First-principles data

Calculations on PtAuPd2Zn4 in Pmmm with PBE yield a computed band gap of 0.00 eV.